Simulation summary

When the reaction Si-O + CH3OH → Si-OCH3 + H-O of one molecule with one Si-O bond in amorphous SiO2 (at one 1.62 Å bond picked as typical, with the attacked Si bonded to 4 O, and the leaving O to 2 Si at an angle of 142° to the bond) is calculated with r²SCAN on r²SCAN+rVV10 geometries (remark: barely checked against measurements; a learned potential made the glass; probably about 0.2 eV too low, to judge by coupled cluster on molecules), the TS energy (relative to the isolated molecule and bare glass) is 1.66 eV and the E_a (from the molecule's lowest state next to the bond) is 1.86 eV.